{"compound": "TaNbO5", "space_group": "#63", "method": "GGA-PBEsol", "unit cell dimension a [angstrom]": 7.384, "unit cell dimension b [angstrom]": 9.571, "c lattice constant [angstrom]": 7.399, "crystal density [g/cm3]": 4.495, "mean nearest-neighbour (NN) spacing [angstrom]": 1.900}
{"compound": "Zn2SeTe", "space_group": "#156", "method": "GGA-PBEsol", "remark": "without LO-TO splitting", "maximum zone-center phonon frequency (no LO-TO splitting) [cm⁻¹]": 212}
{"compound": "Zr2FeBiTe2", "space_group": "P-4m2", "method": "PW91", "D(E) averaged from about 0.2 eV below to about 0.2 eV above EF [states/eV per atom]": 0.773, "spin polarization near EF [%]": -11.95, "largest atomic spin magnetic moment [μ_B]": 2.459}
{"compound": "Ba2TiTaO6", "space_group": "#123", "method": "GGA-PBE", "formation energy from the elements [eV atom⁻¹]": -3.02}
{"compound": "Co2ZrSi2", "space_group": "#139", "method": "GGA-PBEsol", "volume [A^3/atom]": 13.1}
{"compound": "SrPbTi2O6", "space_group": "#225", "system": "uniaxial strain ε = +0.75% along [111]", "method": "GGA-PBE", "unit cell dimension a [angstrom]": 7.921, "crystal density [g/cm3]": 6.503, "mean nearest-neighbour (NN) spacing [angstrom]": 2.143, "shortest O–X distance (X in the first shell) [angstrom]": 1.980, "longest O–neighbour distance in the first coordination sphere [angstrom]": 1.980, "mean transverse strain ε_trans [%]": -0.185}
{"compound": "MgPtO2", "space_group": "#166", "system": "uniaxial strain ε = +2% along [11-20]", "method": "GGA-PBE", "D(E) averaged from about 0.2 eV below to about 0.2 eV above EF [states/eV per atom]": 0.841, "mean Fermi speed [10⁵ m/s]": 2.452, "strain energy per atom [meV atom⁻¹]": 1.325, "uniaxial stress (+ tensile, − compressive) [GPa]": 2.096}
{"compound": "face-centered cubic Pt", "measured": "C44 = 76.5 GPa (single crystal, 300 K), Poisson's ratio = 0.39 (fcc, 293 K), longitudinal speed of sound = 4.08 km/s (ultrasonic), transverse speed of sound = 1730 m/s (293 K), Debye temperature = 230 K (approximate value)", "method": "WC", "C44 [GPa]": 84.17, "Voigt-Reuss-Hill Poisson ratio ν_VRH": 0.386, "vL (polycrystal) [km/s]": 4.147, "aggregate shear-wave velocity VS [km/s]": 1.786, "θD from elastic constants [K]": 242.5}
{"compound": "Fe3Co2Ni", "space_group": "#123", "system": "-3.6% (001) biaxial strain, out-of-plane dimension fixed", "method": "GGA-PBEsol", "D(E) averaged from about 0.2 eV below to about 0.2 eV above EF [states/eV per atom]": 1.036, "spin polarization near EF [%]": -75.45, "largest atomic spin magnetic moment [μ_B]": 2.616, "strain energy per atom [meV atom⁻¹]": 46.10, "direction-averaged in-plane stress σip (positive for tension) [GPa]": -19.22}
{"compound": "FeTaS4", "space_group": "P-6m2", "system": "+4.5% biaxial strain in the (0001) plane", "method": "rev-vdW-DF2", "unit cell dimension a [angstrom]": 3.392, "c lattice constant [angstrom]": 11.37, "crystal density [g/cm3]": 5.352, "mean nearest-neighbour (NN) spacing [angstrom]": 2.410, "shortest Ta–X distance (X in the first shell) [angstrom]": 2.494, "longest Ta–neighbour distance in the first coordination sphere [angstrom]": 2.494}
{"compound": "NaAu3Se2", "space_group": "#164", "method": "MACE-MPA-0 (machine-learned potential)", "lowest optical phonon frequency at Γ (imaginary shown as negative) [cm⁻¹]": -42.78}
{"compound": "NaSr2O6I", "space_group": "#225", "method": "HSE06@PBE", "calculated minimum direct energy gap [eV]": 4.422}
{"compound": "Pd3Bi2AlCl2", "space_group": "I-4m2", "method": "PBE+D3(BJ)", "formation energy from the elements [eV atom⁻¹]": -0.48}
{"compound": "HfZr2TiO8", "space_group": "#8", "system": "biaxially strained by +1.5% in the (010) plane", "method": "r²SCAN", "unit cell dimension a [angstrom]": 11.28, "unit cell dimension b [angstrom]": 3.911, "c lattice constant [angstrom]": 8.005, "crystal density [g/cm3]": 5.397, "mean nearest-neighbour (NN) spacing [angstrom]": 2.017, "shortest Ti–X distance (X in the first shell) [angstrom]": 1.950}
{"compound": "PbCaH4", "space_group": "Pmn21", "method": "PBE+D3(BJ)", "D(E) averaged from about 0.4 eV below to about 0.4 eV above EF [states/eV per atom]": 0.030}
{"compound": "AlNbC2", "space_group": "#186", "system": "at the lattice parameters of GaNbC2", "method": "HSE06@PBE", "calculated bandgap energy [eV]": 1.36}